Computed values

HSE06 predicts that the (100) face of Fe1 Si64 (space group P-43m, no. 215) (terminated by 8 Si over FeSi8, from the bulk band edges) has an ionization potential (IP) of 5.0 eV.
HSE06 gives the (112) surface of MgCrO4 (space group Cmcm) (ending in O over O, O and CrO, from the bulk band edges) an electron affinity χ of 5.3 eV.
r2SCAN gives the (001) face of scheelite-type bismuth arsenate (terminated by 2 O over BiAs) a height of occupied surface states above the valence-band maximum (VBM) of 0.26 eV and a direction-averaged surface stress (tensile positive) of 1.5 N/m.
r2SCAN gives the (112) face of D022 VPd3 (terminated by VPd3 over VPd3) a Δz of surface Pd (positive away from the slab center) of 0.02 Å and a Δz of surface V (positive away from the slab center) of -0.15 Å.
r2SCAN+rVV10 with HSE06 band edges predicts that a Ba-on-Mg antisite (Ba(Mg)) in Ba1 Bi1 F1 Mg1 (space group P4/nmm, no. 129) (in the growth that favours it most) has an energy of formation for net charge 0 with the electron chemical potential at the VBM of 2.30 eV, an energy of formation for net charge -1 with the electron chemical potential at the VBM of 4.10 eV and an energy of formation for net charge -2 with the electron chemical potential at the VBM of 6.26 eV.
r2SCAN gives the (10-10) surface of Zr6InSn (space group P-6m2) (ending in ZrSn over 2 Zr and, on the other side, ending in ZrIn over 2 Zr) an avg. surface energy γ_s of 1.60 J m-2 and a tensile surface stress averaged over both faces and all in-plane directions of 2.3 N/m.
Experiment gives Ag2 Ba1 Se4 Si1 (I-42m) a density of 5.631 g/cm³ (tetragonal, calculated from X-ray cell). r2SCAN+rVV10 gives Ag2 Ba1 Se4 Si1 (space group I-42m, no. 121) an E_hull of 0.0 meV/atom, an E_coh per atom of 3.94 eV per atom and a ρ_calc of 5.63 g cm⁻³.
r2SCAN+rVV10 gives F4 Li1 O2 Tc1 (space group P-421m, no. 113) a monolayer thickness excluding van der Waals radii of 6.93 Å, a relaxation strain of the exfoliated layer of 0.0 %, a centre-to-centre layer separation in the crystal of 8.70 Å and a shortest interlayer contact distance d_min of 2.96 Å.
r2SCAN with HSE06 band edges gives a Sc-on-Ta antisite (Sc(Ta)) in scandium tantalate (space group Pnc2, no. 30) a full width at half maximum of the emission band at room temperature for electron capture at charge -1 of 0.67 eV.
r2SCAN predicts that the (0001) face of Al4 C4 Hf1 (space group P-3m1, no. 164) (terminated by Al over C, Al and C) has an avg. surface energy γ_s of 1.19 J m-2 and a tensile surface stress averaged over both faces and all in-plane directions of 2.6 N/m.
HSE06 gives Dy incorporated on the Mg sublattice (Dy(Mg)) in magnesium selenate (space group Pnma, no. 62) (remark: further charges may be stable; 4f levels left out) a (+1/−1) defect level above the top of the valence band of 4.48 eV and a (+1/−1) defect level below the bottom of the conduction band of 1.15 eV.
r2SCAN predicts that the (100) face of Cu4 Ge4 Y3 (space group Immm, no. 71) (terminated by Cu4 Ge4 Y3 over Cu4 Ge4 Y3) has a Δz of surface Y (positive away from the slab center) of -0.03 Å, a Δz of surface Ge (positive away from the slab center) of 0.10 Å and a Δz of surface Cu (positive away from the slab center) of -0.18 Å.
r2SCAN+U gives a random alloy of Gd0.375Y0.625VO3 (space group Pnma) a formation energy per atom of -3.3 eV per atom.
DD-RSH-CAM predicts that N incorporated on the O sublattice (N(O)) in yttrium oxyfluoride (space group P21/c, no. 14) (remark: further charges may be stable) has a (+3/+2) defect level above the top of the valence band of 2.29 eV, a (+3/+2) defect level below the bottom of the conduction band of 6.31 eV, a (+2/0) defect level above the top of the valence band of 3.26 eV, a (+2/0) defect level below the bottom of the conduction band of 5.34 eV, a (0/−1) defect level above the top of the valence band of 4.02 eV and a (0/−1) defect level below the bottom of the conduction band of 4.59 eV.
r2SCAN predicts that a neutral Si vacancy in LaNiSi (space group I41md) (Si-rich) has an energy of formation of 2.4 eV.
r2SCAN+rVV10 with HSE06 band edges predicts that Ge incorporated on the P sublattice (Ge(P)) in P8 Sr5 (space group C2/m, no. 12) (site 4i at 0.45 0 0.34, in the growth that favours it most) (remark: further charges may be stable) has a midgap formation energy of 0.01 eV.